First-principles data

When intermetallic ScIn2Ga (space group P4/mmm) is calculated with r2SCAN meta-GGA, the Im ε_inter at ħω = 0.5 eV is 29, the Im ε_inter at ħω = 0.75 eV is 18, the Im ε_inter at ħω = 1 eV is 41, the Im ε_inter at ħω = 1.25 eV is 35, the Im ε_inter at ħω = 1.5 eV is 42 and the Im ε_inter at ħω = 2 eV is 29.
When Bi(TeO3)I (space group P2_1/c) is calculated with r2SCAN+rVV10, the in-plane electron effective mass is 0.71 m_0, the electron DOS effective mass is 1.8 m_0, the conduction-band effective DOS at room temperature is 6.2e+19 cm^-3, the gap to the next-higher conduction band is 0.00 eV, the hole eff. mass is 2.6 m_0 and the in-plane hole mass is 1.9 m_0.
We ran r2SCAN+rVV10 on Cu2AsTe4 (space group P-42m) and found that its modulus of the arsenic nuclear quadrupole coupling e²Qq/h is 19.4 MHz, its highest NQR transition frequency for As is 9.69 MHz, its principal component of the electric field gradient at the tellurium site is 58.2 ×10²¹ V/m² and its EFG asymmetry (Te) is 0.01.
When intermetallic SrAgIn (space group Imm2) is calculated with r2SCAN meta-GGA, the mean Bader charge on strontium atoms is 1.36 e, the mean Bader charge on silver atoms is -0.79 e and the mean Bader charge on indium atoms is -0.57 e.
When thallium lead tantalum oxide (TlPb2Ta3O10) (space group P4/mmm) is calculated with r2SCAN meta-GGA, the V/N is 14.8 Å³/atom.
We ran r2SCAN meta-GGA on intermetallic ScZr2Pd2 (space group P4/mbm) and found that its 450 nm reflectance is 42 %, its 550 nm reflectance is 56 %, its 633 nm reflectance is 61 % and its 650 nm reflectance is 61 %.
When RbAlP2S7 (space group C2) is calculated with r2SCAN+rVV10, the electron DOS effective mass is 4.5 m_0, the conduction-band effective DOS at room temperature is 2.4e+20 cm^-3, the gap to the next-higher conduction band is 0.16 eV, the hole eff. mass is 2.7 m_0, the m*_DOS,h is 4.5 m_0 and the effective density of states in the valence band at room temperature is 2.4e+20 cm^-3.
We ran r2SCAN meta-GGA on ordered Pd3In0.5Al0.5 (space group P4/mmm) and found that its absorption cross section per particle volume (C_abs/V) for a small sphere immersed in water, 400 to 700 nm is 15 μm²/μm³ and its absorption cross section per particle volume (C_abs/V) for a small sphere immersed in water, 700 to 1350 nm is 4.8 μm²/μm³.